Calculated properties

We ran transition-state theory on rev-vdW-DF2//r²SCAN+rVV10 on the reaction N-H* + RuCp2 → N-Ru(C5H5)* + CpH (RuCp2 = bis(cyclopentadienyl)ruthenium) on SiO2(101) (α-cristobalite, NH2 coverage 4.9 nm⁻²) (10 Pa gas pressure, 1.63 nm² cell) (remark: this method missed its lab check on sticking probabilities; a higher saddle may lie on the way; the slab has a lower form; the surface is metastable, as it has a lower form) and found that its Arrhenius parameter Ea for the rate constant from the adsorbed state at 250 °C is 2.28 eV, its log10 of the forward rate constant from the adsorbed state (s⁻¹) at 250 °C is -9.7, its common logarithm of the rate coefficient for the reverse process (per second) at 250 °C is 8.1 and its log10 of the reactive sticking probability at 250 °C is -20.9. We ran transition-state theory on r²SCAN+rVV10 on the reaction Mo(CO)6 → Mo(CO)5* + CO on surface-chlorinated (-111)-oriented monoclinic HfO2 carrying 2.3 terminally bound and 6.9 bridge-bonded Cl per nm² (10 Pa gas pressure, 1.31 nm² cell) (remark: this method missed its lab check on sticking probabilities; includes the strain of a crowded layer) and found that its Arrhenius parameter Ea for the rate constant from the adsorbed state at 250 °C is 1.47 eV, its log10(ν / s⁻¹) of the reaction out of the adsorbed state at 250 °C is 14.0, its log10 of the forward rate constant from the adsorbed state (s⁻¹) at 250 °C is -0.2, its common logarithm of the rate coefficient for the reverse process (per second) at 250 °C is 7.7 and its log10 of the reactive sticking probability at 250 °C is -13.3.